Relaxed structures from a DFT study of these cases:
- Ir in place of one Ni atom in the top plane of the ferromagnetic Ni(111) surface
- Ir in place of one Ni atom 2.0 Å below the ferromagnetic Ni(111) surface
- Ir in place of one Ni atom 4.0 Å below the ferromagnetic Ni(111) surface

They can include metastable forms, forms that only their symmetry keeps from distorting, and reference structures, such as a clean host or a free molecule. Many lattices were held, and may come from another functional. Learned potentials proposed many of the starting structures, and made any amorphous part.

A slab (1 Ir and 53 Ni atoms, net moment 32.9 μB), relaxed in rev-vdW-DF2 with the first 18 atoms held:
54
Lattice="7.4071 0 0 -3.7035 6.4147 0 0 0 23.6" pbc="T T F"
Ni 0 1.425 5.5
Ni 2.469 1.425 5.5
Ni 4.938 1.425 5.5
Ni -1.234 3.564 5.5
Ni 1.234 3.564 5.5
Ni 3.703 3.564 5.5
Ni -2.469 5.702 5.5
Ni 0 5.702 5.5
Ni 2.469 5.702 5.5
Ni 1.234 0.713 7.516
Ni 3.704 0.713 7.516
Ni 6.172 0.713 7.516
Ni 0 2.851 7.516
Ni 2.469 2.851 7.516
Ni 4.938 2.851 7.516
Ni -1.234 4.989 7.516
Ni 1.234 4.989 7.516
Ni 3.704 4.989 7.516
Ni 0 0 9.532
Ni 2.469 0 9.534
Ni 4.937 0 9.532
Ni -1.235 2.139 9.532
Ni 1.235 2.138 9.532
Ni 3.703 2.138 9.532
Ni -2.469 4.277 9.532
Ni 0 4.277 9.532
Ni 2.469 4.277 9.523
Ni 0.001 1.425 11.549
Ni 4.937 1.425 11.549
Ni -1.235 3.565 11.549
Ni 1.237 3.566 11.542
Ni 3.7 3.566 11.542
Ni 2.468 5.699 11.542
Ni 2.469 1.426 11.553
Ni -2.469 5.702 11.553
Ni -0.001 5.702 11.553
Ni 1.239 0.711 13.573
Ni 3.698 0.711 13.573
Ni 6.172 0.696 13.559
Ni 0.015 2.861 13.559
Ni 2.468 2.851 13.566
Ni 4.922 2.861 13.56
Ni -1.235 4.996 13.573
Ni 1.233 4.99 13.566
Ni 3.703 4.99 13.565
Ni 2.469 0.001 15.57
Ir -1.235 2.139 15.599
Ni 1.251 2.14 15.587
Ni 3.686 2.14 15.587
Ni -2.478 4.292 15.587
Ni 0.008 4.292 15.587
Ni 2.468 4.277 15.56
Ni -3.696 6.401 15.587
Ni 1.225 6.401 15.587

A slab (1 Ir and 53 Ni atoms, net moment 32.8 μB), relaxed in rev-vdW-DF2 with the first 18 atoms held:
54
Lattice="7.4071 0 0 -3.7035 6.4147 0 0 0 23.6" pbc="T T F"
Ni 0 1.425 5.5
Ni 2.469 1.425 5.5
Ni 4.938 1.425 5.5
Ni -1.234 3.564 5.5
Ni 1.234 3.564 5.5
Ni 3.703 3.564 5.5
Ni -2.469 5.702 5.5
Ni 0 5.702 5.5
Ni 2.469 5.702 5.5
Ni 1.234 0.713 7.516
Ni 3.704 0.713 7.516
Ni 6.172 0.713 7.516
Ni 0 2.851 7.516
Ni 2.469 2.851 7.516
Ni 4.938 2.851 7.516
Ni -1.234 4.989 7.516
Ni 1.234 4.989 7.516
Ni 3.704 4.989 7.516
Ni 0 0 9.532
Ni 2.469 0.001 9.533
Ni 4.936 0 9.532
Ni -1.235 2.14 9.532
Ni 1.238 2.141 9.528
Ni 3.699 2.141 9.528
Ni 0 4.277 9.533
Ni 2.468 4.272 9.528
Ni 4.937 4.276 9.533
Ni 0.008 1.432 11.542
Ni 4.927 1.432 11.542
Ni 2.467 5.692 11.542
Ni 2.468 1.428 11.552
Ni -1.236 3.572 11.552
Ni 1.234 3.564 11.552
Ni 3.701 3.564 11.552
Ni -2.463 5.699 11.552
Ni -0.008 5.699 11.552
Ni 1.254 0.714 13.584
Ni 3.68 0.714 13.584
Ir 6.171 0.714 13.626
Ni 0.008 2.871 13.584
Ni 2.467 2.852 13.585
Ni 4.925 2.871 13.584
Ni -1.236 4.99 13.584
Ni 1.221 4.972 13.584
Ni 3.712 4.972 13.584
Ni 1.239 2.143 15.595
Ni 3.695 2.143 15.594
Ni -1.237 2.167 15.644
Ni -2.467 4.28 15.591
Ni -0.006 4.28 15.592
Ni 2.467 4.27 15.595
Ni -3.682 6.402 15.644
Ni -1.236 6.411 15.591
Ni 1.209 6.402 15.644

A slab (1 Ir and 53 Ni atoms, net moment 32.7 μB), relaxed in rev-vdW-DF2 with the first 18 atoms held:
54
Lattice="7.4071 0 0 -3.7035 6.4147 0 0 0 23.6" pbc="T T F"
Ni 0 1.425 5.5
Ni 2.469 1.425 5.5
Ni 4.938 1.425 5.5
Ni -1.234 3.564 5.5
Ni 1.234 3.564 5.5
Ni 3.703 3.564 5.5
Ni -2.469 5.702 5.5
Ni 0 5.702 5.5
Ni 2.469 5.702 5.5
Ni 1.234 0.713 7.516
Ni 3.704 0.713 7.516
Ni 6.172 0.713 7.516
Ni 0 2.851 7.516
Ni 2.469 2.851 7.516
Ni 4.938 2.851 7.516
Ni -1.234 4.989 7.516
Ni 1.234 4.989 7.516
Ni 3.704 4.989 7.516
Ni -1.221 2.147 9.522
Ni 1.234 2.139 9.539
Ni 3.688 2.147 9.521
Ni -2.47 4.285 9.538
Ni -0.001 4.277 9.539
Ni 2.468 4.277 9.539
Ni -3.698 6.411 9.539
Ni -1.242 6.411 9.538
Ni 1.234 6.399 9.522
Ni 0.019 1.426 11.576
Ni 2.445 1.426 11.575
Ir 4.935 1.427 11.578
Ni -1.226 3.584 11.576
Ni 1.233 3.565 11.571
Ni 3.691 3.584 11.575
Ni -2.47 5.703 11.578
Ni -0.013 5.684 11.576
Ni 2.478 5.685 11.576
Ni 1.233 0.712 13.613
Ni 3.685 0.704 13.631
Ni 6.188 0.704 13.631
Ni 0.005 2.855 13.608
Ni 2.461 2.855 13.608
Ni 4.937 2.871 13.631
Ni -1.237 4.99 13.613
Ni 1.233 4.982 13.608
Ni 3.704 4.991 13.613
Ni -1.233 2.14 15.612
Ni 1.234 2.138 15.605
Ni 3.7 2.14 15.612
Ni -2.47 4.281 15.622
Ni -0.002 4.277 15.606
Ni 2.469 4.277 15.605
Ni -3.701 6.413 15.622
Ni -1.238 6.413 15.622
Ni 1.234 6.412 15.612
